Calculated properties

[r²SCAN] Mg2NbRh3 (space group P4/mmm): interband ε2 at 0.5 eV = 58, interband ε2 at 0.75 eV = 45, interband ε2 at 1 eV = 51, interband ε2 at 1.25 eV = 45, interband ε2 at 1.5 eV = 28, interband ε2 at 2 eV = 17
[r2SCAN+rVV10] PdNpBr6 (space group C2/m): E_f = -1.13 eV per atom
[HSE] ReOBr4 (space group I4/m): theoretical band gap Eg = 0.49 eV
[r²SCAN] Ta2Nb3Mo3 (space group Immm): average Bader charge of Ta = 0.13 e, average Bader charge of Nb = 0.52 e, average Bader charge of Mo = -0.61 e
[r²SCAN] PaTi2O6 (space group P-31m): E_f = -3.50 eV per atom
[r²SCAN] Na2LaYF8 (space group I-4m2): volume per atom = 14.0 Å³/atom
[r2SCAN+rVV10] Ga2TaNb2S6 (space group R32): bare plasma frequency ωpl = 2.24 eV, root-mean-square Fermi velocity = 3.99 ×10⁵ m/s, ρ0λ product = 40.4 ×10⁻¹⁶ Ω m², min. plasma freq. = 0.41 eV, maximum Drude plasma frequency = 2.73 eV, ρλ along the most favorable axis = 27.3 ×10⁻¹⁶ Ω m²
[r2SCAN+U] Ba2NiTcO6 (space group R-3m): magnetic Curie temperature = 101 K, magnetic transition temperature from mean-field theory (MFT) = 184 K, Curie–Weiss θ = 76 K, magnon bandwidth = 198 meV, spin-wave stiffness coefficient = 137 meV Å², micromagnetic exchange constant = 1.2 pJ/m
[r²SCAN] Pd7Te (space group Fm-3m): interband ε2 at 0.5 eV = 77, interband ε2 at 0.75 eV = 56, interband ε2 at 1 eV = 61, interband ε2 at 1.25 eV = 50, interband ε2 at 1.5 eV = 37, interband ε2 at 2 eV = 24
[r²SCAN] Ta3Sb2S6 (space group P6_3/mcm): resistivity × MFP, worst axis = 54.4 ×10⁻¹⁶ Ω m²
[r2SCAN+rVV10] Na2AgAsS4 (space group I-4): E_f = -0.64 eV per atom
[r2SCAN+U] NaLi2Co(CO3)(PO4) (space group P2_1): E_f = -2.15 eV per atom
[r²SCAN] Y5Zn2Bi (space group I4/mcm): n(Y 4d) per atom summed over filled states = 2.2, occupied Y 4d band center relative to the Fermi level = -1.51 eV, n(Zn 3d) per atom summed over filled states = 9.9, occupied Zn 3d band center relative to the Fermi level = -7.14 eV, n(Bi 6s) per atom summed over filled states = 1.6, occupied Bi 6s band center relative to the Fermi level = -11.43 eV
[r2SCAN + spin-orbit coupling] RbTlMgCl6 (space group P312): r2SCAN+SOC band gap = 2.93 eV
[r²SCAN] CaCuZnSn2 (space group I-4m2): n(Cu 3d) per atom summed over filled states = 9.8, occupied Cu 3d band center relative to the Fermi level = -3.24 eV, n(Zn 3d) per atom summed over filled states = 10, occupied Zn 3d band center relative to the Fermi level = -7.95 eV, n(Sn 5s) per atom summed over filled states = 1.6, occupied Sn 5s band center relative to the Fermi level = -7.96 eV
[r²SCAN] NdTaO4 (space group P2/c) (remark: 4f levels left out): energy above the ground-state hull = 0.0 meV atom⁻¹, density ρ = 8.13 g cm⁻³, ΔHf (incl. SOC) = -3.481 eV per atom
[r²SCAN] KBaGdWO6 (space group F-43m): energy above the ground-state hull = 1 meV atom⁻¹, cohesive energy = 6.14 eV per atom, density ρ = 6.87 g cm⁻³, ΔHf (incl. SOC) = -2.941 eV per atom
[r2SCAN+rVV10] LaPt4Bi12 (space group Im-3): bare plasma frequency ωpl = 3.30 eV, root-mean-square Fermi velocity = 4.62 ×10⁵ m/s, ρ0λ product = 23.5 ×10⁻¹⁶ Ω m²
[r²SCAN] PtSc6O12 (space group R-3): incompressibility = 170 GPa
[r2SCAN + spin-orbit coupling] SrCaI2Br2 (space group C2/m): spin splitting of the valence band = 0.00 meV, α (VB spin splitting) = 0.00 eV Å, conduction band spin-splitting energy = 0.00 meV, CB spin-splitting coefficient α = 0.00 eV Å
[r2SCAN shifted to the HSE06 gap] CaFeOSe (space group Cmc21): direct absorption edge (α = 1 μm⁻¹) = 3.11 eV, theoretical offset of the absorption onset above the band gap = 0.08 eV, direct absorption edge (α = 10 μm⁻¹) = 3.34 eV, direct contribution to the absorption coefficient at 589 nm = 0.00 per μm, ideal PCE at 0.5 μm absorber thickness (direct transitions only) = 3.2 %
[r²SCAN] Sr3Ni4Ga2 (space group C2/m): elastic tensor component C11 = 86.0 GPa, elastic tensor component C12 = 29.0 GPa, elastic tensor component C13 = 28.2 GPa, elastic tensor component C22 = 122 GPa, elastic tensor component C23 = 36.8 GPa, elastic tensor component C33 = 68.2 GPa
[r²SCAN] La2Y3Ga4 (space group P2_1/c): volume per atom = 26.8 Å³/atom
[r²SCAN] pyrite CoS2: interband ε2 at 0.5 eV = 48, interband ε2 at 0.75 eV = 18, interband ε2 at 1 eV = 8.5, interband ε2 at 1.25 eV = 3.4, interband ε2 at 1.5 eV = 1.6, interband ε2 at 2 eV = 7.2